Computed values

HfTaNb2N4 (P3m1) by PBEsol → DOS within ~0.2 eV of EF 0.191 states/eV per atom
TaNb3Se16I2 (I222) by PBEsol → theoretical density 5.783 g cm⁻³, mean distance to the closest neighbouring atom 2.518 Å, a-axis length 9.406 Å, b lattice parameter 9.460 Å, c-axis lattice parameter 12.76 Å, average distance d_avg from Ta to the 8 nearest atoms 2.644 Å
W2MoSi6 (Fmmm) by PET-MAD-S 1.6 (machine-learned potential) → E_f -0.4 eV/atom
Y2Al3N5 (R-3m), neutral Y vacancy, 40-atom supercell by PBEsol (remark: doubtful: the moment doesn't fit the electron count, so bands are partly filled on this k-mesh) → cell spin magnetic moment 1.485 Bohr magnetons, maximum spin magnetic moment on a single atom 0.119 Bohr magnetons
AlNb2 (P6_3/mmc), neutral Al-on-Nb antisite defect (14-fold site), supercell size: 36 atoms, chemical potential limit: Nb-rich by PET-OMat-S (machine-learned potential) → formation energy E_f 0.4 eV
As2S3, neutral As vacancy (site 3 of 4) in a sheet, 20-atom cell, S-rich by vdW-DF-cx (remark: doubtful: it includes the strain energy of another functional's geometry) → formation energy E_f 1.0 eV
LaC2, thin film exposing the (001) face, ≈13-Å-thick layer by PBEsol+D3 → E_vac − EF 4.1 eV
RuGa3 (P42/mnm), neutral Ru vacancy, 32-atom cell, Ru-rich by AM05 (remark: doubtful: it includes the strain energy of another functional's geometry) → formation energy E_f 2.8 eV
Pb3S2Se (P-1), neutral S vacancy (site 1 of 3), 36-atom supercell by r2SCAN → avg. 1NN radial relaxation around the defect (+ outward, − inward) -0.060 Å, maximum atomic displacement in the host lattice 0.119 Å
2H-CuInO2 (P63/mmc), Pb substituting for In, 1 in 8 by PBEsol (remark: doubtful) → cell spin magnetic moment 0.107 Bohr magnetons, maximum spin magnetic moment on a single atom 0.018 Bohr magnetons
SnPtS4 (P-3m1), As-for-S substitution (next to 3 Pt), site fraction 1/16 by r2SCAN+rVV10 → calculated HOMO-LUMO gap 0.000 eV
ordered Ga0.5Al1.5O3 (Cm), neutral Al vacancy (site 3 of 3), 30-atom host supercell, chemical potentials taken from the elemental phases by PBEsol+D3 (remark: doubtful: it includes the strain energy of another functional's geometry) → formation energy E_f 12.7 eV
ordered GaSe0.5S0.5 (P-6m2), neutral Se-on-S antisite defect, 32-atom supercell by PBE+D3(BJ) → avg. 1NN radial relaxation around the defect (+ outward, − inward) 0.032 Å, maximum atomic displacement in the host lattice 0.033 Å
MgSiN2 (R3m), O-for-N substitution (3-fold site), site fraction 1/14 by r2SCAN → cell spin magnetic moment 1 Bohr magnetons, maximum spin magnetic moment on a single atom 0.210 Bohr magnetons
CdSn3O4, sheet by PBE+D3(BJ) (remark: doubtful: the average over energy may be far from the value at the Fermi level itself, and can even change the other way) → DOS within ~0.4 eV of EF 0.004 states/eV per atom
(100) ordered Al0.5Ga0.5N surface (Pca2_1), 8.2 Å thick layer by HSE06@PBE → E_vac − E_VBM 6.5 eV